Simulation summary

Interstitial Ag in α-Al2O3 [R-3c] (net spin 1 μB at charge 0 and 0 μB at charge -1, in a metastable form at charge 0) was studied in DD-r²SCAN (remark: one charge is never the lowest (negative U); such values missed their lab check), where its emission linewidth at 0 K for electron capture by the 0 charge state equals 0.57 eV and its PL FWHM (0 K, hole capture, initial charge -1) equals 0.65 eV.
Within DFT (r2SCAN), interstitial F at the Si core of the 30° Shockley partial in SiC [F-43m] (Burgers vector 1/6⟨112⟩, line along ⟨110⟩, glide plane (111), core structure: glide set, with its core atoms paired along the line, one defect per 12.3 Å of line) (remark: this method missed its lab check in Si) is found to have a segregation energy to the dislocation for charge state +1, sign chosen so that positive means attraction of 3.72 eV.
Randomly distributed substitutional Al on Sc sites in Sc₂Al [P6₃/mmc, no. 194] (5.9 defects per 100 lattice sites, i.e. 9% of the Sc sublattice) was studied in DFT (PBEsol), where its minimum Al–Al nearest-neighbor distance equals 2.59 Å, its shortest Al–Sc distance equals 2.73 Å and its minimum Sc–Sc nearest-neighbor distance equals 2.96 Å.
Within hybrid DFT (HSE06), a substitutional La impurity at the Hf site paired with a substitutional Lu impurity at the Hf site in monoclinic HfO₂ [P2₁/c, no. 14] (charge -1, spin 1/2, about C1 symmetry, nucleus: O with 1 Hf at 2.07 Å, 1 O at 2.13 Å, 1 Lu at 2.14 Å and 1 La at 2.30 Å, with the most spin) (remark: this charge is never the stable one) is found to have a p-projected spin magnetization within the atom's PAW sphere of 0.466 electrons.